Within ωB97X-D3(BJ), gaseous Ti(NCO)(NMe2)3⁻ (doublet, anion of: tris(dimethylamido)(isocyanato)titanium) is found to have a shortest Ti-N distance (center to ligand) of 1.964 Å, a longest Ti-N distance (center to ligand) of 2.071 Å, a smallest N-Ti-N angle of 108 degrees and a largest N-Ti-N angle of 112 degrees.